Crystal; Theory; Remark; Enthalpy of reaction at 298 K [kJ mol⁻¹]
the gas-phase protolysis MoOCl4 + (CH3)2NNH2 → MoO(CH3N(CH3)NH)Cl3 + HCl; r²SCAN-D4//ωB97X-D3(BJ); the same calculation in ωB97M-V missed its lab check on transition metals' reaction enthalpies; -55.7